Formula & Space group & lab value & Theory & Result \\
\hline
YMn2O5 & Pbam & - & r2SCAN+rVV10 & density 5.38 g/cm³; energy above competing phases -58 meV/atom; cohesive energy 5.98 eV/atom \\
LiNbO3-type LiTaO$_{3}$ & - & density 7.45 g/cm³ (trigonal, single crystal, 298 K) & r2SCAN+rVV10 & density 7.53 g/cm³; energy above competing phases -38 meV/atom; cohesive energy 6.68 eV/atom \\
CuHg$_{2}$AlTe$_{4}$ & No. 121 & - & r2SCAN+rVV10 & density 6.79 g/cm³; energy above competing phases 7 meV/atom; cohesive energy 2.69 eV/atom \\
Sc$_{6}$O & No. 162 & - & r2SCAN meta-GGA & density 3.24 g/cm³; energy above competing phases 17 meV/atom; cohesive energy 4.76 eV/atom; states at Fermi level 0.78 per eV per atom \\
SnSe$_{2}$ & No. 14 & SnSe2 (trigonal, P-3m1): density 6.01 g/cm³ & rev-vdW-DF2 & density 5.06 g/cm³; energy above competing phases 78 meV/atom \\
MgAg6Al & P4/mmm & - & r2SCAN meta-GGA & density 8.51 g/cm³; energy above competing phases 23 meV/atom; cohesive energy 2.89 eV/atom; states at Fermi level 0.26 per eV per atom \\
Nb$_{4}$MoSn$_{2}$Si & No. 140 & - & r2SCAN meta-GGA & density 8.58 g/cm³; energy above competing phases 42 meV/atom; cohesive energy 5.63 eV/atom; states at Fermi level 0.65 per eV per atom \\
ScMnSi & No. 189 & density 4.44 g/cm³ (Fe2P type, X-ray density, X-ray diffraction) & r2SCAN meta-GGA & density 4.30 g/cm³; energy above competing phases 8 meV/atom; cohesive energy 4.64 eV/atom; states at Fermi level 0.56 per eV per atom \\
CaNi$_{4}$B & No. 191 & - & r2SCAN meta-GGA & density 6.48 g/cm³; energy above competing phases -6 meV/atom; cohesive energy 4.76 eV/atom; states at Fermi level 0.52 per eV per atom \\
HoNiHg & No. 189 & - & r2SCAN meta-GGA & density 12.25 g/cm³; energy above competing phases 64 meV/atom; states at Fermi level 0.75 per eV per atom \\
Li2Ba4Cd3P6 & Cmcm & - & r2SCAN meta-GGA & density 4.77 g/cm³; energy above competing phases -25 meV/atom; cohesive energy 3.29 eV/atom \\
InGeO$_{3}$ & No. 162 & - & r2SCAN+rVV10 & density 5.40 g/cm³; energy above competing phases 118 meV/atom; cohesive energy 4.73 eV/atom \\
cubic pyrochlore Y$_{2}$Ge$_{2}$O$_{7}$ & - & - & r2SCAN meta-GGA & density 5.93 g/cm³; energy above competing phases -48 meV/atom; cohesive energy 6.12 eV/atom \\
Y$_{3}$Mg & No. 194 & - & r2SCAN meta-GGA & density 3.94 g/cm³; energy above competing phases 59 meV/atom; cohesive energy 3.52 eV/atom; states at Fermi level 1.23 per eV per atom \\
ordered Mg$_{0.2}$Cd$_{0.8}$Te & No. 82 & - & r2SCAN meta-GGA & density 5.29 g/cm³; energy above competing phases 1 meV/atom; cohesive energy 2.40 eV/atom \\
Cu$_{3}$VS$_{4}$ & No. 121 & Cu3VS4 (sulvanite, P-43m): density 4 g/cm³ & r2SCAN+rVV10 & density 4.38 g/cm³; energy above competing phases 76 meV/atom; cohesive energy 4.33 eV/atom \\